r2SCAN gives AlCuS<sub>4</sub>Zn<sub>2</sub> (I-42m, #121) a maximum polar LO phonon wavenumber of 468 1/cm.

r2SCAN+rVV10 and PBEsol gives Cs2Gd6N2Te7 (C2/m) a maximum polar LO phonon wavenumber of 556 1/cm.

r2SCAN+U and HSE06 predicts that B<sub>2</sub>CoGeO<sub>6</sub> (R-3, #148) has a maximum polar LO phonon wavenumber of 1421 1/cm.

r2SCAN and r2SCAN+rVV10 predicts that Al<sub>2</sub>Ba<sub>3</sub>P<sub>4</sub> (Pnma, #62) has a maximum polar LO phonon wavenumber of 439 1/cm.

r2SCAN+U and HSE06 predicts that Rb2KNiF6 (I4/mmm) (remark: has imaginary modes) has a maximum polar LO phonon wavenumber of 672 1/cm.

r2SCAN+U and HSE06 predicts that Mn2VO5 (C2/c) has a maximum polar LO phonon wavenumber of 932 1/cm.

r2SCAN gives Cu<sub>2</sub>S<sub>2</sub>Sr (Pnma, #62) a maximum polar LO phonon wavenumber of 289 1/cm.

r2SCAN and HSE06 gives Ca<sub>2</sub>FeN<sub>2</sub> (C2/m, #12) a maximum polar LO phonon wavenumber of 713 1/cm.

r2SCAN and r2SCAN+rVV10 predicts that CdSnTe<sub>4</sub>Tl<sub>2</sub> (I-42m, #121) has a maximum polar LO phonon wavenumber of 194 1/cm.

r2SCAN predicts that B<sub>2</sub>K<sub>3</sub>Nb<sub>3</sub>O<sub>12</sub> (P31m, #157) has a maximum polar LO phonon wavenumber of 1408 1/cm.

r2SCAN+U and HSE06 gives SrMn3(P2O7)2 (P21/c) a maximum polar LO phonon wavenumber of 1230 1/cm.

r2SCAN+U and HSE06 gives AlF<sub>6</sub>InV (P312, #149) a maximum polar LO phonon wavenumber of 641 1/cm.